Computed values

[r2SCAN+rVV10] α-quartz SiO2(0001) slab with geminal silanols at 9.7 per nm², band of the Si-O stretch of OH bonded to Hf and Si (one mode per cell) at the reacting site after the step O-H* + HfCl4 → O-HfCl3* + HCl, slab model with a cell area of 1.4 nm² (remark: the product may have lower forms): mean bond distance of the stretching bonds = 1.674 angstrom, axial component of the bond's Cartesian interatomic force constant = 18.5 eV/Å²
[DD-PBE0 on HSE06 geometries] m-hafnia, Sn-S pair (Sn_Hf–S_O), charge +1, spin 1/2, on the O site with 3 Hf at a mean 2.08 Å, about C1 symmetry, nucleus: Hf with 7 O at 2.05 to 2.31 Å and 1 S at 2.88 Å, 2.88 Å from the atom with the most spin (remark: this charge is never the stable one; the isotropic part lacks core polarization): A_iso(¹⁷⁷Hf) = -11.7 MHz, ¹⁷⁷Hf dipolar HFC A_dip (A∥ = A_iso + 2A_dip) = 0.38 MHz